Simulation summary

formula	symmetry	case	functional	result
Ba2ZnBi2	Ibam	uniaxially strained by +2.4% along [010]	r2SCAN meta-GGA	strain energy per atom 3.562 meV atom⁻¹; axial stress under uniaxial loading (tensile positive) 1.287 GPa
GaSbSe3	Cc	-	DFT (PBEsol)	formation energy per atom -0.35 eV/atom